DFT results

## P21/c HfO$_{2}$ co-doped with 6.25% La and 6.25% Y on the cation sublattice, charge-compensated by vacancies on 3.12% of O sites, stress-free, Hf$_{28}$La$_{2}$Y$_{2}$O$_{62}$ SQS supercell, one configuration
r2SCAN+rVV10 results
remark: not checked against measurements
total energy relative to the ferroelectric orthorhombic phase (Pca21): -13.4 meV per formula unit

## gas-phase ion-pair formation e⁻ + TiF4(NMe3) → TiF3(NMe3)⁺ + F⁻ + e⁻
r2SCAN-D4//ωB97X-D3(BJ) results
remark: not checked against measurements
minimum energy thermochemically required for the reaction at 0 K: 8.78 eV

## the gas-phase dissociation HfCpF3 → HfCpF2 + F
r2SCAN-D4//ωB97X-D3(BJ) results
remark: not checked against measurements
bond dissociation energy D_0: 6.72 eV

## amorphous oxide of In and Zn in the atomic ratio 1:3, Zn atom (bonded to 4 O; 3.98 Å from the defect) at interstitial H (charge +1; as a hydroxyl; nearest metals Zn at 2.5 Å, Zn at 2.5 Å, Zn at 2.6 Å, Zn at 2.6 Å and Zn at 2.6 Å)
DFT (r2SCAN) results
remark: not checked against measurements; a learned potential made the glass; includes a lasting rearrangement of the glass; without the cell's charged background, about 0.2 eV higher per unit of positive charge; with the core hole its sign may differ
initial-state zinc 1s core-electron binding energy minus its mean value in the film without defects: -0.26 eV
initial-state Zn 1s core-level binding energy shift relative to the same atom in the defect-free structure: -0.24 eV

## polar orthorhombic (Pca21) HfO2 with Ce on 6.25% of the cation sites, (001) film at -1% biaxial strain, one quasi-random Hf30Ce2O64 cell, lowest unconstrained path found for polarization reversal in 32 formula units
HSE06 on r2SCAN+rVV10 geometries results
remark: not checked against measurements
ferroelectric switching energy barrier: 41.6 meV per formula unit

## cleavage of adsorbed OH into coadsorbed H and O on an Rh(211) surface with a preexisting O coverage of 7.5 nm⁻², slab cell with a surface area of 1.07 nm²
harmonic transition-state theory on optB88-vdW//rev-vdW-DF2 results
remark: the same calculation in rev-vdW-DF2 missed its lab check on clean surfaces' barriers
log10 k$_{fwd}$ (s⁻¹) at 200 °C: 1.4
log10 k$_{fwd}$ (s⁻¹) at 300 °C: 3.5
log10 k$_{fwd}$ (s⁻¹) at 400 °C: 4.9
log10(k$_{rev}$/s⁻¹) at 300 °C, per site at unit coverages: 10.8

## 4H-SiC (P63mc) with Al on 6.25% of the Si sites (3.0×10²¹ cm⁻³), periodic array of neutral dopants, site beside 4 C (hexagonal), at the undoped r2SCAN lattice, site symmetry 3m, no spin-orbit coupling
DFT (r2SCAN) results
remark: the same calculation in HSE06 missed its lab check; another form is close in energy, and other methods may prefer it
c-axis optical effective mass of the pure host with the Fermi level rigidly shifted to give the same hole density: 1.08 m0
m$_{opt}$,⊥c of the pristine host under rigid-band hole doping to the same carrier concentration: 1.16 m0

## orthorhombic nickel monosilicide in Pnma, No. 62, MnP-type, b < a < c, (010)[001] shear, all other stress components relaxed
DFT (PBEsol) results
remark: not checked against measurements; not well converged with the k-mesh, so an early peak may not be real
engineering shear strain at peak shear stress: 12.2 %

## zinc blende Al0.67Sc0.33N with Zn on 12.5% of the cation sites and compensating vacancies on 4.17% of the N sites, stress-free, one quasi-random Al26Sc16Zn6N46 cell
DFT (r2SCAN) results
remark: not checked against measurements
unit-cell parameter a: 4.571 angstrom

## TaN in P-6m2, randomly placed Si atoms on Ta sites, 5.9 per 100 lattice sites, or 12% of the Ta sites
r2SCAN on PBEsol geometries results
DOS at E$_{F}$: 0.13 states/(eV atom)

## Ir(111), with a quarter layer of O in fcc hollows (2×2), F atom (bonded to C; one of 2 alike) of intact adsorbed CF2, coverage 0.98 per nm²
RPBE ΔSCF on r2SCAN+rVV10 geometries results
remark: its lab check passed, but had no case like this; at best metastable, as a reacted form is lower
Fermi-referenced F 1s XPS binding energy calibrated to a single measured peak: 686.77 eV

## hexagonal cobalt metal in P6$_{3}$/mmc, No. 194, bound vacancy–oxygen pair, ferromagnetic host, oxygen adjacent to 5 cobalt atoms, counting the energy to form the vacancy, supplied by H$_{2}$O giving off H$_{2}$
RPBE results
remark: not checked against measurements
dissolution energy neglecting zero-point vibrations: 3.36 eV
dissolution energy including zero-point vibrational energy: 3.14 eV

## slab model of the tetragonal HfO$_{2}$ (110) surface (P42/nmc, free-standing, 7 cation layers), pristine surface, fixed symmetry, indexed using lattice parameters 3.6, 3.6 and 5.2 Å
PBEsol on r2SCAN+rVV10 geometries results
remark: not checked against measurements
energy of the parent bulk crystal relative to the bulk monoclinic (P21/c) phase: 134.8 meV per cation

## bare W(110), reaction [C2H3O2]* + Hf(NMe2)4 → NMe2* + [C2H3O2]Hf(NMe2)3* (Hf(NMe2)4 = tetrakis(dimethylamido)hafnium) at a full inhibitor layer of acetic acid (bound by AcOH → C2H3O2* + ½ H2; 7.4 per nm²), less one molecule per cell,, 1.48 nm² cell, gas at 10 Pa
transition-state theory on optB88-vdW//r2SCAN+rVV10 results
remark: not checked against measurements; from a constrained structure, not a true saddle; the final products' energy is unknown; with estimated vibrations
log10 of the net rate per site in s⁻¹ at 150 °C, for this reaction in the absence of competing ones: -62.1
log10 of the net rate per site in s⁻¹ at 250 °C, for this reaction in the absence of competing ones: -51.5
log10 of the net rate per site in s⁻¹ at 350 °C, for this reaction in the absence of competing ones: -44.3

## amorphous InGaZnO4 of low density (5.24 g/cm³), Zn atom (neighbours O at 1.95, 1.95, 2.01 and 2.01 Å; nearest metal Zn at 2.96 Å; 4.18 Å from the defect) at interstitial H (charge 0; as H on metal; nearest metals Zn at 1.8 Å, Ga at 3.1 Å, Zn at 3.2 Å, In at 3.2 Å and In at 3.3 Å)
LAK on r2SCAN geometries results
remark: a learned potential made the glass; this form is never the stable one in HSE06
N$_{s}$↑ − N$_{s}$↓ in the atom's PAW sphere: 0.001 electrons
p contribution to the atom's net spin in its projector augmented-wave (PAW) sphere: 0.006 electrons
local d spin magnetization in the PAW sphere: 0.007 electrons

## oxygen vacancy near the a-ZrO$_{2}$/a-Al$_{2}$O$_{3}$ interface, z = 2.0 Å into a-Al$_{2}$O$_{3}$ (z = 0 at interface 2), bonding neighbors: 3 Al, 1 Zr, E$_{F}$ = 0 at the a-ZrO$_{2}$ VBM, O$_{2}$ molecules as chemical potential reference
hybrid DFT (HSE06) results
remark: one site in one model; includes a wider rearrangement of the stack; not converged with the cell's size; a lower structure may be missing; not checked against measurements
E$_{form}$(q = +2): -1.87 eV

## tetragonal-phase (P4mm) PbTiO$_{3}$(001) with SrO-terminated SrRuO$_{3}$(001) top and bottom contacts shorted together, 17 cation planes thick, ending in TiO2, cubic perovskite SrRuO3 strained to fit the film, abrupt single-domain model, with Zr in place of all the outermost cations at its top interface, polarized toward the top interface
RPBE on r2SCAN+rVV10 geometries results
remark: the same calculation in HSE06 missed its lab check; sensitive to spin; a band edge is near the Fermi level in r2SCAN+rVV10, so carriers may spill into the film
electron barrier Φ$_{e}$ at the interface with negative bound polarization charge: 1.47 eV
electron barrier Φ$_{e}$ at the interface with positive bound polarization charge: 0.07 eV
Schottky barrier for holes Φ$_{Bp}$ (P away from the contact): 0.24 eV
p-type SBH (polarization into the interface): 1.64 eV

## F occupying the oxygen site in amorphous 2:1:2 In-Ga-Zn oxide, O site with d(O–Ga) = 1.90 Å and d(O–Zn) = 2.05, 2.05, 2.05 Å in the defect-free cell
DD-PBE0 results
remark: a learned potential made the glass; not checked against measurements; one site in one model; includes a lasting rearrangement of the glass
(+1/-1) CTL below the CBM: -0.81 eV

## the gas-phase ion-pair formation e⁻ + MnBr(CO)2 → Mn(CO)2⁺ + Br⁻ + e⁻
CCSD(T)//ωB97X-D3(BJ) results
remark: not checked against measurements
minimum energy thermochemically required for the reaction at 0 K: 6.98 eV

## Si$_{0.5}$Ge$_{0.5}$(100)-(2×1) with one H per dimer atom, after substituting Br for 1.6 H per nm², 1.23 nm² slab cell
r2SCAN+rVV10 results
remark: one random arrangement of the alloy
pre-modification mean Bader charge of surface Si that becomes bonded to 1 added Br: 0.81 e
average Bader charge on surface Si atoms with 1 added Br, after surface modification: 0.66 e
pre-modification mean length of intact back-bonds to Ge and Si at surface Si sites that receive 1 added Br: 2.395 angstrom
post-modification mean length of intact back-bonds to Ge and Si at surface Si sites with 1 added Br: 2.395 angstrom

## gallium monophosphide, Au replacing Ga (AuGa), μ$_{tot}$(q = -1) = 1 μB, μ$_{tot}$(q = -2) = 0 μB
DD-r2SCAN results
(-1/-2) CTL above the VBM: 1.07 eV
(-1/-2) CTL below the CBM: 1.28 eV

## elementary step CCCC* → CCC* + C* on Al$_{3}$Ti(110) with Al termination
harmonic transition-state theory on optB88-vdW//rev-vdW-DF2 results
remark: the same calculation in rev-vdW-DF2 missed its lab check on barriers; the surface itself rearranges
log10 k$_{fwd}$ (s⁻¹) at 200 °C: 7.6
log10 k$_{fwd}$ (s⁻¹) at 300 °C: 8.6
log10 k$_{fwd}$ (s⁻¹) at 400 °C: 9.3
log10(k$_{rev}$/s⁻¹) at 300 °C, per site at unit coverages: 2.3

## Zr3Cu4Si6 in I4/mmm, r2SCAN structure
DFT (PBEsol) results
mean Fermi velocity v$_{F}$: 5.90 ×10⁵ m/s

## As$_{2}$Se$_{3}$ in the amorphous state, reaction As-Se + H2O → As-OH + H-Se of one molecule with one As-Se bond, search over bonds of this kind, lowest result
rev-vdW-DF2 on r2SCAN+rVV10 geometries results
remark: barely checked against measurements; a learned potential made the glass; probably about 0.2 eV too low, to judge by coupled cluster on molecules; the molecule may have easier ways to react; includes a lasting rearrangement of the glass
transition state energy E$_{TS}$ (referenced to the free gas and pristine glass): 0.55 eV